We ran DFT-r2SCAN on Cu3Mg (P63/mmc) and found that its magnetic moment per atom is 0.00 μB/atom.

When galena (PbS) (Fm-3m) is calculated with DFT-r2SCAN, the magnetic moment per atom is 0.00 μB/atom.

When Al4ZnNi (P4/nbm) is calculated with DFT-r2SCAN, the mass density is 4.40 g cm⁻³, the decomposition energy (negative if stable) is 44 meV/atom, the cohesive energy per atom is 3.65 eV per atom and the DOS(EF) is 0.36 per eV per atom.

We ran DFT-r2SCAN on Ru3ReSi4 (Im-3m) and found that its volume is 12.5 Å^3/atom.

When the (10-14) surface of Na6LaBi3 (R-3m) is calculated with DFT-r2SCAN, the surface energy σ is 0.37 J/m².

When the (013) surface of TiCuGe (Pnma) is calculated with r²SCAN+rVV10, the WF is 4.40 eV.

When a (0 1 1)-oriented tungsten trioxide surface (P2/c) is calculated with DFT-r2SCAN, the surface energy σ is 0.47 J/m².

We ran DFT-r2SCAN on Nb2TiC3 (Immm) and found that its mass density is 6.85 g cm⁻³, its decomposition energy (negative if stable) is -5 meV/atom, its cohesive energy per atom is 7.52 eV per atom and its DOS(EF) is 0.32 per eV per atom.